DFT-HSE06 run on an O vacancy near the interface of SiO2 on Si3N4, 5.2 Å into the amorphous SiO2 from interface 2, at a site bonded to 2 Si (remark: one site in one model; one charge is only metastable; this method missed its lab check; includes rebonding) finished: energy of the vertical +1 → 0 charge transition level measured from the valence band edge of amorphous Si3N4 = 4.22 eV, ionic relaxation energy in charge state 0 after a vertical transition from charge state +1 = 4.47 eV, mass-weighted distortion ΔQ (+1/0) = 10.7 amu^½ Å